Simulation summary

| formula | space group | theory | result |
|---|---|---|---|
| Ni6GeSb | P4/mmm | r2SCAN meta-GGA | imaginary part of the dielectric constant due to interband transitions at 0.5 eV 23; imaginary part of the dielectric constant due to interband transitions at 0.75 eV 25; imaginary part of the dielectric constant due to interband transitions at 1 eV 55; imaginary part of the dielectric constant due to interband transitions at 1.25 eV 63; imaginary part of the dielectric constant due to interband transitions at 1.5 eV 50; imaginary part of the dielectric constant due to interband transitions at 2 eV 22 |
| Cs₃ClF₂ | P3̄m1 | r2SCAN+rVV10 | effective mass of electrons 0.47 m₀ |
| Sn₂V₄Nb₃ | P3̄m1 | r2SCAN meta-GGA | bare intraband plasma frequency ħω_p 1.50 eV; minimum Drude plasma frequency over polarization directions 1.30 eV; lowest plasmon excitation energy 19.14 eV; fraction of incident sunlight absorbed by an opaque specimen 44 %; light transmittance τ_v of a 10 nm layer 14 %; energy width ΔE of the hyperbolic window 0.00 eV |
| CoAg₂I₄ | I4̄2m | r2SCAN+U+rVV10 | average net Bader charge per Ag atom 0.33 e; average net Bader charge per Co atom 0.88 e; average net Bader charge per I atom -0.39 e |
| TaK₃PoSe₃ | R3m | r2SCAN shifted to the HSE06 gap with spin–orbit coupling | computed energy difference ΔE (absorption onset minus band gap) 0.02 eV; direct absorption onset at α = 10 μm⁻¹ 2.71 eV; coefficient of direct absorption for 589 nm light 0.00 per μm; ideal solar cell efficiency for a 0.5 μm thick absorber with direct absorption only 17.6 % |
| AgSiP | R3m | r2SCAN shifted to the HSE06 gap | n(0) 3.33; clamped-ion dielectric permittivity ε(∞) 11.1; refractive index at 589 nm 4.00; Δn(λ → ∞) 0.111; refractive-index anisotropy at 589 nm 0.342; direct absorption onset at α = 1 μm⁻¹ 1.72 eV |
| Mo₃V₂Nb₃ | Immm | r2SCAN meta-GGA | R at λ = 450 nm 56 %; R at λ = 550 nm 60 %; R at λ = 633 nm 63 %; R at λ = 650 nm 63 % |
| Bi₂Rh₂VY | Pmn2₁ | r2SCAN meta-GGA | hole effective mass along the a axis 0.55 m₀; m_h* along c 0.92 m₀; hole mass along the b-axis 15 m₀ |
| Au2ZnAl2 | Pmmn | r2SCAN meta-GGA | Au 5d orbital occupancy per atom 9.6; Au 5d-band center vs. E_F (occupied states) -5.82 eV; Zn 3d orbital occupancy per atom 10; Zn 3d-band center vs. E_F (occupied states) -7.77 eV; Al 3p orbital occupancy per atom 2.5; Al 3p-band center vs. E_F (occupied states) -3.96 eV |
| Cu₂Sr₂SbAs | P6̄m2 | r2SCAN meta-GGA | average net Bader charge per Sr atom 1.42 e; average net Bader charge per Cu atom -0.20 e; average net Bader charge per Sb atom -1.11 e; average net Bader charge per As atom -1.33 e |
| YAgTe2 | P-421m | r2SCAN+rVV10 | ratio of bulk modulus to shear modulus 2.05; longitudinal sound velocity v_L 3.49 km/s; shear sound velocity 1.90 km/s; Debye-averaged speed of sound 2.12 km/s; characteristic Debye temperature Θ 204 K; amorphous limit of the lattice thermal conductivity 0.43 W m-1 K-1 |
| Ti8Ga4CN3 | P-3m1 | r2SCAN meta-GGA | enthalpy of formation -1.21 eV atom⁻¹ |
| Sn₂TlCl₆ | C2/m | r2SCAN+rVV10 | Bader volume averaged over Tl sites 31.1 Å3; Bader volume averaged over Sn sites 22.1 Å3; Bader volume averaged over Cl sites 32.6 Å3 |
| VGaMgO₄ | P4₁ | r2SCAN+U | magnetic moment per atom 0.00 μB/atom |
| La2Co4GaGe3 | P-4m2 | r2SCAN meta-GGA | Ga 4s orbital occupancy per atom 1.2; Ga 4s-band center vs. E_F (occupied states) -6.41 eV; Ga 4p orbital occupancy per atom 2.2; Ga 4p-band center vs. E_F (occupied states) -3.25 eV; Ge 4s orbital occupancy per atom 1.4; Ge 4s-band center vs. E_F (occupied states) -8.90 eV |
| Al₄NiDy | Cmcm | r2SCAN meta-GGA | average net Bader charge per Dy atom 1.37 e; average net Bader charge per Ni atom -3.71 e; average net Bader charge per Al atom 0.58 e |
| Pu₂Cs₃Cl₈ | P1̄ | r2SCAN+U | magnetic moment per atom 0.85 μB/atom |
| Ni₂SrBaP₂ | P3̄m1 | r2SCAN meta-GGA | spontaneous magnetization 0.023 T; Fermi-level spin polarization -27 % |
| Eu₂Ge | Pnma | r2SCAN meta-GGA | second-order elastic constant C11 34.0 GPa; second-order elastic constant C12 27.5 GPa; second-order elastic constant C13 26.2 GPa; second-order elastic constant C22 53.6 GPa; second-order elastic constant C23 29.1 GPa; second-order elastic constant C33 66.4 GPa |
| spinel Cr₂CuSe₄ | - | r2SCAN meta-GGA | Cu 3d orbital occupancy per atom 9.6; Cu 3d-band center vs. E_F (occupied states) -2.26 eV; Cr 3d orbital occupancy per atom 4.8; Cr 3d-band center vs. E_F (occupied states) -2.13 eV; Se 4p orbital occupancy per atom 4.6; Se 4p-band center vs. E_F (occupied states) -3.08 eV |
| Ba3Al2SnGe | Imm2 | r2SCAN meta-GGA | DOS at the Fermi level (SOC included) 0.36 per eV per atom |
| Ag₂F₃ | R3̄c | r2SCAN meta-GGA | mean local plus induced spin moment per Ag atom 0.50 μB |
| CuAgBaCl₅ | C2/c | r2SCAN+U+rVV10 | zz component of the Ag electric-field-gradient tensor in its principal axis system -4.32 ×10²¹ V/m²; η_Q(Ag) 0.37; zz component of the Ba electric-field-gradient tensor in its principal axis system 8.08 ×10²¹ V/m²; η_Q(Ba) 0.12; magnitude of e²qQ/h at the Ba site 46.1 MHz; highest Ba NQR frequency 23.1 MHz |
| AlBa₃ | Cmcm | r2SCAN meta-GGA | enthalpy of formation -0.07 eV atom⁻¹ |
| KRb₄Cs₃F₈ | R3̄m | r2SCAN meta-GGA | average net Bader charge per Cs atom 0.89 e; average net Bader charge per Rb atom 0.88 e; average net Bader charge per K atom 0.89 e; average net Bader charge per F atom -0.89 e |
| SnHgK₂Te₄ | I4̄2m | r2SCAN+rVV10 | zz component of the Te electric-field-gradient tensor in its principal axis system -44.9 ×10²¹ V/m²; η_Q(Te) 0.98 |
| RhCuSn4 | I41/amd | r2SCAN meta-GGA | real part of the relative permittivity at 633 nm -9.9; ε″(633 nm) 34 |
| C₁₀H₈Ag₃ClN₂O₄S₂ | C2/c | r2SCAN+rVV10 | Ag 4d orbital occupancy per atom 9.8; normalized first moment of the occupied Ag 4d projected density of states about the VBM -3.18 eV; C 2p orbital occupancy per atom 2.6; normalized first moment of the occupied C 2p projected density of states about the VBM -5.71 eV; O 2p orbital occupancy per atom 4.7; normalized first moment of the occupied O 2p projected density of states about the VBM -4.55 eV |
| CdPbCaCl₆ | P3̄1c | r2SCAN shifted to the HSE06 gap with spin–orbit coupling | n(0) 1.88; clamped-ion dielectric permittivity ε(∞) 3.54; refractive index at 589 nm 1.94; Δn(λ → ∞) 0.019; refractive-index anisotropy at 589 nm 0.020; Abbe number V_d 22 |
| SnRb₂As₂ | Ibam | r2SCAN+rVV10 | E above hull 0.0 meV/atom; cohesion energy 2.80 eV atom⁻¹; density ρ 4.07 g/cm³; E_form (SOC) -0.545 eV atom⁻¹ |
| La2Ir | P42/mnm | r2SCAN meta-GGA | bulk resistivity times mean free path along the axis where the product is largest 28.1 ×10⁻¹⁶ Ω m² |
| Sr₄OBr₆ | P6₃mc | r2SCAN+rVV10 | hole effective mass in the ab plane 5.4 m₀; m_h* along c 11 m₀ |